Simulation summary

crystal & theory & remark & Rh-N distance (new bond in the first product) [Å] & Rh-N Mayer bond order (new bond in the first product) & Hirshfeld charge on the Rh in the first product [e] \\
\hline
protonolysis reaction Rh(NH2)3F3(g) + NH3(g) → Rh(NH2)4F2(g) + HF(g) & ωB97X-D3(BJ) & spin-contaminated & 2.03 & 0.62 & 0.66 \\